DFT results

Task: estimate the r2SCAN+D3(BJ) result for orthorhombic CuGeO3 in Pmma (remark: not the ground state).
Answer: max. atomic spin moment m_s 0.694 μB

Task: estimate the DFT-PBEsol result for the (100) surface of CsGdTe4 in P4/nbm (13.5 Å film).
Answer: surface energy per unit area 0.39 J/m2

Q: What does MACE-MPA-0 (machine-learned potential) give for tantalum substituting for titanium in Ti2In3 in P4/m (substituted fraction x = 1/12)?
A: The substitution energy is 0.91 eV.

Task: estimate the DFT-HSE06 result for Ca2Pd6As3 in P-62m.
Answer: D(E) averaged from about 0.4 eV below to about 0.4 eV above E_F 0.227 states/eV per atom

Q: What does DFT-HSE06 give for a freestanding sheet of Ge4Se3Te in P21/m (thickness 1 layer)?
A: The calculated band-gap energy is 1.59 eV.

Task: estimate the DFT-HSE06 result for the MgScAu2 (110) surface in Fm-3m (film 9.3 angstroms in thickness).
Answer: work function 3.73 eV

Q: What does DFT (LDA) give for the PuIn (101) surface in P4/mmm (film 10.5 angstroms in thickness)?
A: The D(E) averaged from about 0.2 eV below to about 0.2 eV above E_F is 2.892 states/eV per atom, the spin polarisation near the Fermi level is 82.09 % and the max. atomic spin moment m_s is 5.271 μB.

Q: What does DFT-HSE06 give for the Ti3MoAl2 (10-10) surface in P-3m1 (film 15.4 angstroms in thickness)?
A: The calculated band-gap energy is 0.00 eV.

Task: estimate the DFT-r2SCAN result for the Sr2Pt2InSn3 (010) surface in Cm (film 6.6 angstroms in thickness).
Answer: D(E) averaged from about 0.2 eV below to about 0.2 eV above E_F 0.499 states/eV per atom

Q: What does DFT-r2SCAN give for a film, in (10-10) orientation, of Zr3RhCo2Ga3 (thickness ≈ 12 Å, indices referred to the ordered cell)?
A: The work function is 4.03 eV.

Task: estimate the DFT-HSE06 result for Br substituting for S in Rh3Bi2S2 in I213 (1 in 8) (remark: doubtful: the cells may differ in a second way, such as a distortion that only some of them made, so their differences needn't come from the stated change).
Answer: D(E) averaged from about 0.4 eV below to about 0.4 eV above E_F 0.323 states/eV per atom

Task: estimate the DFT-HSE06 result for a film, in (010) orientation, of MgCdZnTe3 (thickness t ≈ 9 Å (ordered-cell indices), Se substitution at the outermost Te sites).
Answer: valence band maximum below the vacuum level 6.13 eV

Q: What does optPBE-vdW give for a film, in (110) orientation, of LaCu2SnSb (~9 Å thick ({100} of the parent tetragonal lattice), outermost Cu replaced by Zn)?
A: The work function is 3.96 eV.

Task: estimate the r2SCAN+D3(BJ) result for NbW3S7Se in P3m1.
Answer: a-axis length 3.220 Å and c-axis lattice parameter 24.83 Å

Q: What does r2SCAN+SOC give for CaPtSiGe2 in I4mm?
A: The D(E) averaged from about 0.4 eV below to about 0.4 eV above E_F is 0.290 states/eV per atom.

Task: estimate the DFT-r2SCAN result for AuAg2GeSe4 in I-4.
Answer: D(E) averaged from about 0.4 eV below to about 0.4 eV above E_F 0.504 states/eV per atom

Task: estimate the r2SCAN+rVV10 result for YMn2PN in Cmcm.
Answer: E_f -1.12 eV/atom

Q: What does DFT-HSE06 give for the B2NP (100) surface in Pmn21 (film 4.3 angstroms in thickness)?
A: The surface energy per unit area is 0.80 J/m2.

Task: estimate the r2SCAN+D3(BJ)-ATM result for the (010) surface of CuCdAlTe3 in Cm (8.7 Å film).
Answer: surface energy per unit area 0.42 J/m2

Q: What does DFT (LDA) give for MgLaPd2Al in P4/nmm (remark: doubtful: it includes the strain energy of another functional's geometry)?
A: The E_f is -0.74 eV/atom.

Task: estimate the DFT-HSE06 result for neutral titanium on the zinc site in Ti3ZnN in Pm-3m (35-atom simulation cell, with respect to the elemental phases) (remark: doubtful: it includes the strain energy of another functional's geometry).
Answer: formation enthalpy 0.55 eV

Task: estimate the DFT-HSE06 result for Te substituting for Cl in SrHOCl in P63mc (1 in 8) (remark: doubtful: it includes the strain energy of another functional's geometry).
Answer: substitution energy 3.98 eV

Task: estimate the r2SCAN+rVV10 result for palladium substituting for ruthenium in Ru2B3 in P63/mmc (25% Pd doping).
Answer: D(E) averaged from about 0.4 eV below to about 0.4 eV above E_F 0.280 states/eV per atom

Task: estimate the MS0 result for a neutral strontium vacancy in Sr2CuF6 in Cmce (36-atom simulation cell, with respect to the elemental phases) (remark: doubtful: it includes the strain energy of another functional's geometry).
Answer: formation enthalpy 12.06 eV